Calculated properties

r2SCAN+U+rVV10 run on Cl3LiV (P63/mmc) finished: density = 1.89 g/cm³, energy above competing phases = 152 meV/atom
PBE run on Li6Si5Y3 (Immm) finished: density = 3.05 g/cm³, energy above competing phases = 67 meV/atom, cohesive energy = 3.67 eV/atom, states at Fermi level = 0.24 per eV per atom
r2SCAN+rVV10 run on NaCl-type ClCu finished: density = 5.11 g/cm³, energy above competing phases = 170 meV/atom, cohesive energy = 3.19 eV/atom [experimental value: ClCu (F-43m): cohesive energy = 143 kcal/mol, or 3.1 eV per atom (four-coordinate structure); ClCu (nantokite, F-43m): density = 4.14 g/cm³ (measured specific gravity)]
PBE run on Cs2F4Mn (P21/m) finished: density = 3.59 g/cm³, energy above competing phases = 51 meV/atom, cohesive energy = 3.96 eV/atom
r²SCAN run on Rh2Si2Sr (I4/mmm), ISPIN = 1 finished: density = 6.46 g/cm³, cohesive energy = 5.39 eV/atom, states at Fermi level = 0.26 per eV per atom
PBE run on Li2Tl (Cmcm) finished: density = 6.21 g/cm³, energy above competing phases = -5 meV/atom, cohesive energy = 1.98 eV/atom, states at Fermi level = 0.295 per eV per atom
r2SCAN+rVV10 run on As2O3 (Fdd2) finished: density = 3.93 g/cm³, energy above competing phases = 21 meV/atom, cohesive energy = 4.21 eV/atom [experimental value: As2O3 (arsenolite, Fd-3m): density = 3.86 g/cm³ (298 K); As2O3 (phase not stated): cohesive energy = 4.16 eV per atom (heats of formation)]
r²SCAN run on ScV2H7 (I41md) finished: density = 3.89 g/cm³, energy above competing phases = 122 meV/atom, cohesive energy = 3.26 eV/atom, states at Fermi level = 0.31 per eV per atom
PBE run on Y2MgGeO6 (P21/c) finished: density = 5.46 g/cm³, energy above competing phases = 22 meV/atom, cohesive energy = 6.08 eV/atom
r2SCAN+rVV10 run on 1T-Se2Zr finished: density = 5.38 g/cm³, cohesive energy = 5.36 eV/atom [experimental value: density = 5.48 g/cm³ (hexagonal), cohesive energy = 5.09 eV per atom (heats of formation)]
r²SCAN run on Sr3CaCu (R-3m) finished: density = 2.76 g/cm³, cohesive energy = 2.30 eV/atom
PBE run on Au3BrCs4 (Im-3m) finished: density = 5.93 g/cm³, energy above competing phases = 14 meV/atom, cohesive energy = 2.35 eV/atom
r²SCAN run on B2 PdZn (Pm-3m), ISPIN = 1 finished: density = 10.25 g/cm³, cohesive energy = 3.37 eV/atom, states at Fermi level = 0.39 per eV per atom
r²SCAN run on ClPaSe2 (P21/m) finished: density = 6.18 g/cm³, energy above competing phases = 13 meV/atom, cohesive energy = 4.84 eV/atom
r²SCAN run on As2BaMn2O (P4/mmm) finished: density = 6.03 g/cm³, energy above competing phases = 82 meV/atom, cohesive energy = 4.10 eV/atom, states at Fermi level = 0.31 per eV per atom
r²SCAN run on LiO3Ta (Pnna) finished: density = 7.08 g/cm³, energy above competing phases = 36 meV/atom, cohesive energy = 6.52 eV/atom [experimental value: LiO3Ta (R3c): density = 7450 kg/m³ (single crystal, trigonal 3m)]